Compound & Space group & Case & Functional & Remark & Result \\
\hline
LiLuS2 & R-3m & neutral Li vacancy, 28-atom cell, from the pure elements & hybrid DFT (HSE06) & doubtful: it includes the strain energy of another functional's geometry & defect formation enthalpy ΔHf 4.07 eV \\
(10-11)-oriented ScCr6Ge6 surface & P6/mmm & 11.5 Å thick & r²SCAN+rVV10 & doubtful: the cells may be in different spin or electronic states, so their differences needn't come from the stated change & surface energy 2.12 J m⁻² \\